Formula  Symmetry  System  Method  Remark  Result
bare AlN(10-10)  -  F atom (bonded to C; F-C 1.30 Å; one of 2 alike) of intact adsorbed hexafluorobutadiene, coverage 1.08 per nm²  HSE06 ΔSCF on r²SCAN+rVV10 geometries  not checked against measurements; at best metastable, as a reacted form is lower  ΔEB(F 1s) relative to gas-phase C₄F₆, F bonded to C at 1.31 Å -1.28 eV
O-covered Ir(111) (0.25 ML, fcc sites, 2×2)  -  F atom (bonded to C; one of 5 alike) of intact adsorbed hexafluorobutadiene, surface coverage 0.98 nm⁻²  RPBE ΔSCF on r²SCAN+rVV10 geometries  not checked against measurements; at best metastable, as a reacted form is lower; a bond of the surface opens  ΔEB(F 1s) + Φ(adsorbate-free surface), relative to the average over 5 F bonded to C in gaseous C₄F₆ -2.67 eV
SnO₂(110) (rutile), hydroxylated, with 4.7 terminal OH/nm² and 4.7 bridging OH/nm²  -  F atom (in F5W; bonded to W; accepting an H bond from O; one of 4 alike) of the adsorbed product of the step O-H* + WF6 → O-WF5* + HF, surface coverage 0.78 nm⁻²  r²SCAN ΔSCF on r²SCAN+rVV10 geometries  not checked against measurements; the product may have lower forms  F 1s BE shift (reference: F attached to W in WF₆ vapor) -2.39 eV; ΔBE_initial(F 1s) vs. F bonded to W in WF₆(g) -1.30 eV; electronic relaxation part of the fluorine 1s XPS shift, referenced to F attached to W in WF₆ vapour -1.09 eV
clean (1̄11)-oriented monoclinic HfO₂ surface  -  F atom (in F3S; bonded to S, and to Hf of the surface; F-S 1.82 Å, F-surface Hf 2.25 Å) of reacted SF4 (split into F3S (on Hf and O) and F (on Hf)), surface coverage 0.76 nm⁻²  PBEsol ΔSCF on r²SCAN+rVV10 geometries  not checked against measurements; other products may be lower  F 1s CLS relative to gas-phase SF₄ (F bonded to S, averaged over 4 atoms) -2.78 eV
wurtzite BeO  P63mc  B on Be's site next to F on O's site, charge -2, atom: F with 3 Be at 1.54 to 1.73 Å, part of the defect  HSE06 ΔSCF on r²SCAN geometries  such values missed their lab check, which had only other elements  F 1s binding energy minus that of fluorine substituting for oxygen in charge state +1 -3.40 eV
hydroxylated β-Ga₂O₃(010) (5.8 terminal OH/nm², 5.8 bridging OH/nm²)  -  F atom (in F5W; bonded to W) of the adsorbed product of the step O-H* + WF6 → O-WF5* + HF, surface coverage 0.73 nm⁻²  PBEsol ΔSCF on r²SCAN+rVV10 geometries  not checked against measurements; the product may have lower forms; less sure, as electrons probably drifted into a level that the hole pulls down  F 1s BE shift (reference: F attached to W in WF₆ vapor) -3.33 eV
zircon-type ZrSiO₄  -  vacancy-F pair (Vac_O–F_O), charge +1, atom: F with 1 Si at 1.78 Å and 2 Zr at 2.28 to 2.48 Å, part of the defect  PBEsol ΔSCF on r²SCAN geometries  such values missed their lab check, which had only other elements  F 1s binding energy minus that of fluorine substituting for oxygen in charge state +1 -1.06 eV
hydroxylated monoclinic ZrO2(-111), with 4.5 bridging OH per nm²  -  F atom (bonded to H, and to Zr of the surface; donating an H bond to O) of intact adsorbed HF, coverage 0.75 per nm²  PBEsol ΔSCF on r²SCAN+rVV10 geometries  not checked against measurements; at best metastable, as a reacted form is lower  F 1s BE shift (reference: F attached to H in HF vapor) -4.10 eV
pristine Si₀.₅Ge₀.₅(100) with buckled dimers in a p(2×2) arrangement  -  F atom (bonded to Si of the surface; F-surface Si 1.61 Å) of reacted ClF3 (split into Cl (on Ge) and 3 × F (on Si)), surface coverage 0.82 nm⁻²  HSE06 ΔSCF on r²SCAN+rVV10 geometries  not checked against measurements; one random arrangement of the alloy; other products may be lower  F 1s CLS relative to gas-phase ClF₃ (F bonded to Cl, averaged over 3 atoms) -3.39 eV
(0001) face of GaN with three quarters of its outermost gallium atoms bound to NH₂ and the remainder to NH₃  -  F atom (in C5HF6O2, which has no bond to the surface; bonded to C; one of 6 alike) of reacted hexafluoroacetylacetone (enol) (split into C5HF6O2 (with no bond to the surface) and H (on N)), surface coverage 0.95 nm⁻²  PBEsol ΔSCF on r²SCAN+rVV10 geometries  not checked against measurements; the slab has an unscreened polarization field; other products may be lower  F 1s binding energy shift with respect to F bonded to C in Hhfac vapor, average of 6 like atoms -2.39 eV
(2×1)-reconstructed Si(100) surface with each dimer atom capped by one F  -  F atom (bonded to Si of the surface; one of 3 alike) of reacted NF3 (split into N (on Si) and 3 × F (on Si)), surface coverage 0.85 nm⁻²  HSE06 ΔSCF on r²SCAN+rVV10 geometries  not checked against measurements; other products may be lower  F 1s BE shift (reference: F attached to N in NF₃ vapor) -1.79 eV
pristine (001) facet of C54-type TiSi₂  -  F atom (bonded to Ti, and to Ti of the surface; one of 2 alike) of intact adsorbed TiF4, surface coverage 0.64 nm⁻²  r²SCAN ΔSCF on r²SCAN+rVV10 geometries  not checked against measurements; the thin slab distorts; the surface is metastable, as it has a lower form  ΔBE(F 1s) vs. F bonded to Ti in TiF₄(g) (adsorbate-free surface work function Φ added) -4.26 eV; F 1s BE shift, initial-state part (adsorbate-free surface WF added, reference: F bonded to Ti in gas-phase TiF₄) -1.33 eV; F 1s BE shift due to final-state effects, referenced to F bound to Ti in TiF₄ vapor (WF of the adsorbate-free surface added to the BE) -2.93 eV
bare β-Si₃N₄ (0001) surface  -  F atom (bonded to Si of the surface; one of 3 alike) of reacted ClF3 (split into Cl (on N) and 3 × F (on Si)), surface coverage 0.67 nm⁻²  r²SCAN ΔSCF on r²SCAN+rVV10 geometries  not checked against measurements; the surface is metastable, as it has a lower form; other products may be lower  F 1s CLS relative to gas-phase ClF₃ (F bonded to Cl, averaged over 3 atoms) -1.80 eV; initial-state term of the F 1s core-level binding-energy shift relative to F with an Cl neighbour in gaseous ClF₃, averaged over 3 such atoms -1.13 eV; fluorine 1s shift, final-state (screening) part, relative to F bonded to Cl in gaseous ClF₃, averaged over 3 such atoms -0.67 eV
TiN(111), with a full layer of NH in the places of the next N  -  F atom (bonded to Ti of the surface; accepting an H bond from N; one of 2 alike) of reacted F2 (split into 2 × F (on Ti)), coverage 1.08 per nm²  RPBE ΔSCF on r²SCAN+rVV10 geometries  not checked against measurements; an idealized termination; other products may be lower  F 1s XPS BE shift (ref. F bonded to F in F₂ gas, adsorbate-free surface WF added) -10.53 eV
TiO₂(110) (rutile, clean surface)  -  F atom (in F4Mo; bonded to Mo, and to Ti of the surface) of reacted MoF6 (split into F4MoO (with O from the slab, on O and Ti) and 2 × F (on Ti)), surface coverage 0.87 nm⁻²  r²SCAN ΔSCF on r²SCAN+rVV10 geometries  not checked against measurements; other products may be lower  F 1s BE shift (reference: F attached to Mo in MoF₆ vapor) -2.71 eV; ΔBE_initial(F 1s) vs. F bonded to Mo in MoF₆(g) -1.30 eV; electronic relaxation part of the fluorine 1s XPS shift, referenced to F attached to Mo in MoF₆ vapour -1.41 eV
bare Ta(110) surface  -  F atom (bonded to 3 Ta of the surface; one of 3 alike) of reacted ClF3 (split into Cl (on Ta) and 3 × F (on Ta)), surface coverage 0.81 nm⁻²  RPBE ΔSCF on r²SCAN+rVV10 geometries  not checked against measurements; other products may be lower  ΔEB(F 1s) + Φ(adsorbate-free surface), relative to the average over 3 F bonded to Cl in gaseous ClF₃ -2.93 eV